Calculated properties

Task: estimate the SevenNet-l3i5 (machine-learned potential) result for Sn3N4 (P31c) (-2.4% strain applied along the [1-100] axis).
Answer: total energy per atom referenced to zero strain 3.539 meV atom⁻¹ and σ (uniaxial, tension positive) -2.631 GPa

Q: What does PET-OMat-S (machine-learned potential) give for WTeO6 (R-3) (+1% biaxial strain in the (0001) plane)?
A: The total energy per atom referenced to zero strain is 0.908 meV atom⁻¹ and the average in-plane stress (tensile positive) is 1.150 GPa.

Q: What does GGA-PBE give for TiPt3Si4 (Pm) (biaxially strained by +1.5% in the (001) plane)?
A: The total energy per atom referenced to zero strain is 4.685 meV atom⁻¹ and the average in-plane stress (tensile positive) is 3.110 GPa.

Q: What does PET-MAD-S 1.6+D3(BJ) (machine-learned potential) give for AlBN2 (R3m) (+1% strain applied along the [0001] axis)?
A: The total energy per atom referenced to zero strain is 1.738 meV atom⁻¹ and the σ (uniaxial, tension positive) is 6.862 GPa.

Task: estimate the PET-OMat-S (machine-learned potential) result for TiCo2PtSi4 (Pm) (under uniaxial strain of -3% in the [100] direction, other dimensions fixed).
Answer: total energy per atom referenced to zero strain 10.94 meV atom⁻¹ and σ (uniaxial, tension positive) -8.860 GPa

Task: estimate the GGA-PBEsol result for SnS (Pnma) (biaxially strained by +1.5% in the (100) plane).
Answer: total energy per atom referenced to zero strain 2.743 meV atom⁻¹ and average in-plane stress (tensile positive) 1.244 GPa

Task: estimate the PET-MAD-S 1.6 (machine-learned potential) result for KLaTi2O6 (Amm2) (+2% biaxial strain in (001), no Poisson relaxation).
Answer: total energy per atom referenced to zero strain 11.37 meV atom⁻¹ and average in-plane stress (tensile positive) 7.062 GPa

Q: What does GFN1-xTB (tight binding) give for SnSi7 (P-43m) (biaxially strained by -1% in the (001) plane)?
A: The total energy per atom referenced to zero strain is 1.748 meV atom⁻¹ and the average in-plane stress (tensile positive) is -1.237 GPa.

Task: estimate the GGA-PBEsol result for Ga5As2Sb3 (R3m) (biaxially strained by -1% in the (0001) plane).
Answer: total energy per atom referenced to zero strain 2.325 meV atom⁻¹ and average in-plane stress (tensile positive) -1.335 GPa

Q: What does GGA-PBE give for a sheet of WSSe (+1% biaxial strain in its plane)?
A: The total energy per atom referenced to zero strain is 3.032 meV atom⁻¹ and the average in-plane stress (tensile positive) is 1.520 N/m.

Task: estimate the SevenNet-l3i5 (machine-learned potential) result for ZrNbF6 (Fm-3m) (-0.5% biaxial strain in the (111) plane).
Answer: total energy per atom referenced to zero strain 0.066 meV atom⁻¹ and average in-plane stress (tensile positive) -0.109 GPa

Q: What does PET-OMAD-S (machine-learned potential) give for LiCuTi4S8 (F-43m) (-2% strain applied along the [111] axis)?
A: The total energy per atom referenced to zero strain is 1.917 meV atom⁻¹ and the σ (uniaxial, tension positive) is -1.703 GPa.

Q: What does vdW-DF-cx give for MgZnO2 (P4/mmm) (biaxially strained by -1.5% in the (001) plane)?
A: The total energy per atom referenced to zero strain is 4.011 meV atom⁻¹ and the average in-plane stress (tensile positive) is -4.995 GPa.

Task: estimate the GFN1-xTB (tight binding) result for Ga3AlN4 (Pm) (biaxially strained by -3% in the (001) plane).
Answer: total energy per atom referenced to zero strain 14.92 meV atom⁻¹ and average in-plane stress (tensile positive) -6.409 GPa

Q: What does PET-OMat-S (machine-learned potential) give for γ-Fe2SiO4 (biaxially strained by -1.5% in the (001) plane)?
A: The total energy per atom referenced to zero strain is 3.811 meV atom⁻¹ and the average in-plane stress (tensile positive) is -4.234 GPa.

Q: What does GFN1-xTB (tight binding) give for 2H-SiC (P63mc) (-3% uniaxial strain along [1-100], other dimensions held)?
A: The total energy per atom referenced to zero strain is 13.07 meV atom⁻¹ and the σ (uniaxial, tension positive) is -12.56 GPa.

Task: estimate the PET-OMAD-S (machine-learned potential) result for Ge4S2SeTe (Cm) (+3% strain applied along the [001] axis).
Answer: total energy per atom referenced to zero strain 4.679 meV atom⁻¹ and σ (uniaxial, tension positive) -1.108 GPa

Task: estimate the GGA-PBE result for Hf3ZrO8 (Amm2) (biaxially strained by +1.6% in the (001) plane) (remark: doubtful).
Answer: total energy per atom referenced to zero strain 9.375 meV atom⁻¹

Task: estimate the GGA-PBEsol result for GaAl3As4 (Amm2) (biaxially strained by +2.4% in the (100) plane).
Answer: total energy per atom referenced to zero strain 11.79 meV atom⁻¹ and average in-plane stress (tensile positive) 3.406 GPa

Q: What does MACE-MPA-0 (machine-learned potential) give for Nb5Ge3 (I4/mcm) (+2% biaxial strain in the (001) plane)?
A: The total energy per atom referenced to zero strain is 13.77 meV atom⁻¹ and the average in-plane stress (tensile positive) is 6.271 GPa.

Q: What does PET-OMat-S (machine-learned potential) give for FePtNi6 (P4/mmm) (under +1.2% shear between [110] and [001])?
A: The total energy per atom referenced to zero strain is 0.617 meV atom⁻¹ and the tangential stress is 1.436 GPa.

Q: What does GGA-PBEsol give for rhombohedral BiFeO3 (R3c) (+1.5% biaxial strain in the (0001) plane, other dimensions held) (remark: doubtful)?
A: The total energy per atom referenced to zero strain is 5.305 meV atom⁻¹.

Q: What does r²SCAN give for NiPdSi2 (P21) (biaxially strained by +4.5% in the (100) plane) (remark: doubtful)?
A: The total energy per atom referenced to zero strain is 10.98 meV atom⁻¹ and the average in-plane stress (tensile positive) is 0.834 GPa.

Task: estimate the GGA-PBE result for SiGe (P-6m2) (+0.8% strain applied along the [11-20] axis).
Answer: total energy per atom referenced to zero strain 0.624 meV atom⁻¹ and σ (uniaxial, tension positive) 1.131 GPa